crystal  method  remark  result  experiment
trigonal HfS2(0001) on tetragonal KN3(100)  r2SCAN+rVV10 with HSE06 band edges  -  valence band offset ΔE_v (positive if lower in the substrate) -0.390 eV; conduction band offset ΔE_c (positive if lower in the substrate) -4.06 eV  -
antifluorite K2S(110) on monoclinic As2Se3(010)  r2SCAN+rVV10  -  interface separation energy 0.398 J/m²; shortest distance across the interface 2.32 angstrom; interfacial dipole -1.61 eV  -
Rh(001) on TiO2(101) (rutile structure)  r2SCAN+rVV10 with HSE06 band edges  -  n-SBH 1.02 eV  Rh on TiO2 (rutile): Schottky barrier for electrons = 0.6 eV (n-type, in air)
GaSb/AlxGa1−xSb (x = 0.375), pseudomorphic on InP0.6875Sb0.3125(001)  HSE06+SOC  -  conduction band offset ΔE_c (positive if lower in the first layer) 0.291 eV; valence band offset ΔE_v (positive if lower in the second layer) 0.163 eV; calculated band gap E_g of the first layer 0.610 eV; calculated band gap E_g of the second layer 1.06 eV  -
tetragonal Ba2HfS4(001) on cubic Si(111), coincidence cell 3  r2SCAN+rVV10 with HSE06 band edges  -  valence band offset ΔE_v (positive if lower in the substrate) -1.71 eV; conduction band offset ΔE_c (positive if lower in the substrate) -1.20 eV  -
LaOBr/WTeS van der Waals heterostructure  HSE06 with r2SCAN's spin-orbit shift  -  calculated band gap E_g of the bottom layer 1.65 eV; calculated band gap E_g of the top layer 5.54 eV  -
413 MAX phase AlTi4N3(0001) on β-SiB3(110)  r2SCAN+rVV10  this method failed a lab check: work of separation  interface separation energy 4.14 J/m²  -
fcc Cu(111) on monoclinic Y2SiO5(20-1)  r2SCAN+rVV10  -  shortest distance across the interface 1.97 angstrom; interfacial dipole 1.48 eV  -
rhombohedral TlErS2(0001) on orthorhombic LiC(101)  r2SCAN+rVV10  -  interface separation energy 0.180 J/m²; shortest distance across the interface 2.88 angstrom; interfacial dipole 0.198 eV  -
rhombohedral MoB2(10-14) on rutile RuO2(110), coincidence cell 2  r2SCAN+rVV10  -  interface separation energy 3.13 J/m²; shortest distance across the interface 1.37 angstrom; contact potential difference Φ(film) − Φ(substrate) -0.750 eV  -
tetragonal InGaP2(100) [zincblende (110)] on tetragonal CuInS2(110)  r2SCAN+rVV10  -  interface separation energy 1.57 J/m²; shortest distance across the interface 2.23 angstrom; interfacial dipole -0.330 eV  -
monoclinic Cu2GeS3(010) on cubic BaSnO3(110)  r2SCAN+rVV10 with HSE06 band edges  -  valence band offset ΔE_v (positive if lower in the substrate) 2.32 eV; conduction band offset ΔE_c (positive if lower in the substrate) 0.967 eV  -
tetragonal Sn(100) on tetragonal HfH2(101)  r2SCAN+rVV10  -  interface separation energy 1.94 J/m²; shortest distance across the interface 2.77 angstrom; contact potential difference Φ(film) − Φ(substrate) 0.312 eV  -
P4/mmm Ca3BN3(110) on Cmc21 Zn2PN3(100)  r2SCAN+rVV10  -  interface separation energy 1.58 J/m²; shortest distance across the interface 2.05 angstrom; interfacial dipole -1.98 eV  -
hexagonal NiSb(10-11) on tetragonal BaWO4(001)  r2SCAN+rVV10  this method failed a lab check: work of separation  interface separation energy 0.722 J/m²  -
tetragonal KN3(112) on hexagonal MoSe2(0001)  r2SCAN+rVV10  -  interface separation energy 0.271 J/m²; shortest distance across the interface 3.12 angstrom; interfacial dipole -0.206 eV  -
orthorhombic MoO3(100) on trigonal La2O2Se(0001)  r2SCAN+rVV10 with HSE06 band edges  -  valence band offset ΔE_v (positive if lower in the substrate) -3.33 eV; conduction band offset ΔE_c (positive if lower in the substrate) -3.39 eV  -
CaCu5-type YCo5(0001) on fcc Au(111)  r2SCAN+rVV10  -  interface separation energy 3.67 J/m²; shortest distance across the interface 2.65 angstrom; contact potential difference Φ(film) − Φ(substrate) -0.955 eV  -
anti-PbCl2-type Cs2S(100) on kesterite Cu2ZnSnS4(100), coincidence cell 2  r2SCAN+rVV10 with HSE06 band edges  -  valence band offset ΔE_v (positive if lower in the substrate) 0.169 eV; conduction band offset ΔE_c (positive if lower in the substrate) 2.06 eV  -
YSi/InAs(110) Schottky junction  r2SCAN meta-GGA  -  interfacial energy -0.418 J/m²  -
cubic FeNi3(110)/α-B6O(01-12) interface  r2SCAN+rVV10 with HSE06 band edges  this method failed a lab check: a barrier's change between two metals on one substrate  n-SBH 1.13 eV; p-SBH 1.67 eV  -
fluorite CaF2(111) on monoclinic B4C(010)  r2SCAN+rVV10 with HSE06 band edges  -  valence band offset ΔE_v (positive if lower in the substrate) -5.04 eV  -
monolayer ZrSe3 on an Ag(100) electrode  r2SCAN+rVV10 with HSE06 band edges  the sheet didn't stay whole; this method failed a lab check: a barrier's change between two contacts, against spectra  n-SBH 0.347 eV; p-SBH 0.877 eV  -
rhombohedral RbLaSe2(0001) on rhombohedral RbNdSe2(0001), coincidence cell 3  r2SCAN+rVV10 with HSE06 band edges  4f levels left out  valence band offset ΔE_v (positive if lower in the substrate) -0.185 eV; conduction band offset ΔE_c (positive if lower in the substrate) 0.177 eV  -